First-principles data

Compound; Symmetry; Method; Remark; Enthalpy of mixing ΔH_mix from the Cm end members B₂Al₂PAs₃ and B₂In₂PAs₃ [meV per atom]
monoclinic B₂AlInPAs₃; Cm, monoclinic; DFT-LDA; doubtful: it includes the strain energy of another functional's geometry; 1.740